Calculated properties

1. zircon-type scandium vanadate in I4_1/amd, Li_V center, 1 of 8 replaced: MS-B86bl net spin magnetization integrated over the cell 3.999 μ_B, max. atomic spin moment m_s 0.724 μ_B